DFT results

We ran r²SCAN+rVV10 on an O atom (in a molecule with no bond to the surface; bonded to C; accepting 2 H bonds from O) of intact adsorbed tBuCOOH on amorphous SiO2 with 4.1 OH per nm² (coverage 0.69 per nm²) (remark: one small patch, and a learned potential made the glass; the surface is metastable, as it has a lower form) and found that its bond length O-C is 1.23 Å, its shortest hydrogen-bond length from H to its acceptor (accepted from O) is 1.74 Å and its height above the adsorbate-free surface's top heavy atom is -0.1 Å. When a substitutional N impurity at the C site paired with O in an interstitial position (N_C–O_i) in 4H-SiC (4H host, defect with charge +1 and Cs point-group symmetry) is calculated with PBEsol at r²SCAN's lattice, the bond length O-C (at the defect) is 1.416 Å and the mean distance from N to 3 Si neighbours (for the defect's N) is 1.845 Å. We ran r²SCAN+rVV10 on an O atom (bonded to C, and to 2 Mo of the surface; one of 2 alike) of intact adsorbed W(CO)6 on clean (110) surface of molybdenum (adsorbed at a surface density of 0.89 × 10¹⁴ per cm²) (remark: partly dissociated, with a bond stretched by over 18%) and found that its bond length O-C is 1.36 Å, its shortest bond length O-Mo (to the surface) is 2.12 Å, its longest bond length O-Mo (to the surface) is 2.37 Å and its height above the adsorbate-free surface's top heavy atom is 1.8 Å.